The (0001) surface of DyGeSe3 (R-3) was studied in r2SCAN+rVV10 (remark: 4f levels left out), where its ionization energy equals 6.5 eV.
The (11-20) surface of CdInPS (R3m) was studied in r2SCAN+rVV10, where its ionization energy equals 5.8 eV.
Within r²SCAN, a (11-20)-oriented surface of Cd2TeSe (R3m) is found to have an ionization energy of 5.6 eV.
Within r²SCAN, a (010)-oriented surface of La23RuO26(O2)11 (Pm) is found to have an ionization energy of 4.0 eV.
Within r²SCAN, a (10-14)-oriented surface of sodium terbium sulfide (NaTbS2) (R-3m) (remark: 4f levels left out) is found to have an ionization energy of 5.4 eV.
A (110)-oriented surface of Al2GeSe (Pna2_1) was studied in r²SCAN, where its ionization energy equals 4.7 eV.
A (001)-oriented surface of sodium nickel cobalt oxide (NaNi2CoO6) (I4_1/amd) (no spin) was studied in r2SCAN+U+rVV10, where its ionization energy equals 7.0 eV.
Within r²SCAN, a (110)-oriented surface of chalcopyrite cadmium silicon arsenide (I-42d) is found to have an ionization energy of 5.4 eV.
Within r2SCAN+rVV10, a (11-20)-oriented surface of indium gallium sulfide (InGaS3) (R3m) is found to have an ionization energy of 6.6 eV.
A (101)-oriented surface of indium tantalum oxide (In3TaO7) (C222_1) was studied in r²SCAN, where its ionization energy equals 7.0 eV.
The (110) surface of chalcopyrite BeSnAs2 (I-42d) was studied in r²SCAN, where its ionization energy equals 5.2 eV.
Within r²SCAN, the (101) surface of SrCaBiTaO6 (P21) is found to have an ionization energy of 4.3 eV.
A (100)-oriented surface of Ge3Te2O12 (P2_13) was studied in r²SCAN, where its ionization energy equals 8.0 eV.
Within r2SCAN+U, a (11-23)-oriented surface of scandium molybdenum oxide (Sc3MoO6) (R-3) is found to have an ionization energy of 4.8 eV.
Within r²SCAN, a (010)-oriented surface of Si16C15N (Cm) is found to have an ionization energy of 4.5 eV.
A (0001)-oriented surface of thallium scandium sulfide (TlScS2) (P6_3/mmc) was studied in r²SCAN, where its ionization energy equals 4.3 eV.
A (10-10)-oriented surface of lithium tin nitride (LiSnN) (P6_3mc) was studied in r2SCAN+rVV10, where its ionization energy equals 4.0 eV.
The (100) surface of NdAlO3 (Cmcm) was studied in r²SCAN (remark: 4f levels left out), where its ionization energy equals 5.9 eV.
A (100)-oriented surface of GaTi2Sn8TaO16 (C222) was studied in r2SCAN+U, where its ionization energy equals 5.0 eV.
A (001)-oriented surface of Ca4SnSe2S3 (P4/nmm) was studied in r²SCAN, where its ionization energy equals 4.0 eV.
A (111)-oriented surface of cesium indium gallium fluoride (Cs2InGaF6) (Fm-3m) was studied in r2SCAN+rVV10, where its ionization energy equals 4.9 eV.
Within r²SCAN, a (100)-oriented surface of Zr3GeO7 (C2/c) is found to have an ionization energy of 6.5 eV.
Within r²SCAN, a (110)-oriented surface of neodymium gallium nitride (NdGaN2) (I-42d) (remark: 4f levels left out) is found to have an ionization energy of 3.6 eV.
Within r²SCAN, a (010)-oriented surface of Mg3(SO4)2(SeO4) (Cmcm) is found to have an ionization energy of 8.7 eV.
The (0001) surface of Al4V7O16 (R-3m) was studied in r²SCAN, where its ionization energy equals 4.1 eV.
Within r2SCAN+rVV10, a (001)-oriented surface of Pt2SbAs3 (P2_1) is found to have an ionization energy of 5.3 eV.
A (111)-oriented surface of RbAuCl4 (rubidium tetrachloroaurate) (C2/c) was studied in r2SCAN+rVV10, where its ionization energy equals 7.5 eV.
Within r2SCAN+rVV10, a (010)-oriented surface of gallium aluminum telluride (GaAlTe3) (Cc) is found to have an ionization energy of 5.2 eV.
A (100)-oriented surface of Ba4Sb2Te (I-42d) was studied in r²SCAN, where its ionization energy equals 3.7 eV.
Within r²SCAN, the (011) surface of Rb2TiO2(OH)2 (C2/c) is found to have an ionization energy of 4.7 eV.
A (001)-oriented surface of cesium indium hydride (CsInH4) (Pnma) was studied in r²SCAN, where its ionization energy equals 6.2 eV.
Within r²SCAN, a (010)-oriented surface of indium gallium nitride (In2GaN3) (Cm) is found to have an ionization energy of 5.2 eV.